Computed values

Calculations on a Cd_Mg center in tetragonal MgScIrPt [P4mm] (1 in 8) with MACE-MPA-0 (machine-learned potential) yield a substitution energy of 1.13 eV.
Calculations on vanadium incorporated on the Ni sublattice (site 2 of 2) in rhombohedral ScSbNi₂O₆ [R3] (1 in 8) with r2SCAN meta-GGA yield a substitution energy of -2.24 eV.
With DFT (PBEsol), we obtain for N substituting for O (site 4 of 5) in LiHFeAsO5 [P-1] (1 in 20) (remark: not the ground state; doubtful: the cells may be in different spin or electronic states, so their differences needn't come from the stated change) a substitution energy of 3.40 eV.
With r2SCAN meta-GGA, we obtain for C substituting for B in FeNiB [Pnma] (1 in 8) a substitution energy of 1.68 eV.
With vdW-DF-cx, we obtain for a Pt_Ni center (14-fold site) in hexagonal dinickel germanide [P6₃/mmc] (1 in 24) (remark: doubtful: it includes the strain energy of another functional's geometry) a substitution energy of 0.11 eV.
Calculations on a Cl_Te center in orthorhombic ordered WSe₁.₅Te₀.₅ [Pmm2] (1 in 4) with r²SCAN+rVV10 yield a substitution energy of 0.02 eV.
With r2SCAN meta-GGA, we obtain for a Bi_Cr center in orthorhombic Fr₂CrSe₂ [Ibam] (1 in 6) (remark: doubtful: it includes the strain energy of another functional's geometry) a substitution energy of 1.39 eV.
With r2SCAN meta-GGA, we obtain for Bi substituting for Te (next to 1 Au and 2 Sb) in BaAuSbTe3 [P21/m] (1 in 12) a substitution energy of 1.06 eV.
With HSE06 hybrid DFT, we obtain for a Hf_Lu center in hexagonal LuCuO₂ [P6₃/mmc] (1 in 8) (remark: doubtful: it includes the strain energy of another functional's geometry) a substitution energy of 2.35 eV.
With SG4, we obtain for a Zn_As center (9-fold site) in hexagonal CaRh₆As₄ [P-6m2] (1 in 12) (remark: doubtful: it includes the strain energy of another functional's geometry) a substitution energy of 1.10 eV.
Calculations on Te substituting for Sb in Sc4AsSbBi2 [P2/m] (1 in 4) with DFT (PBEsol) yield a substitution energy of -0.66 eV.
With r2SCAN meta-GGA, we obtain for Al substituting for Si (next to 1 Mo, 5 Si and 4 W) in HfW2MoSi8 [Fmmm] (1 in 16) a substitution energy of 0.14 eV.